Computed values

Formula; Space group; Method; Bulk modulus B_0 [GPa]
Ag₃AuIn₈; P422; DFT (r2SCAN); 63
InSr₄Zn; P4/mmm; SevenNet-0 (machine-learned potential); 16
AuCa₅Zn₄; P4/mmm; hybrid DFT (HSE06); 35
AgF₄Pd; P2₁/c; SevenNet-l3i5 (machine-learned potential); 37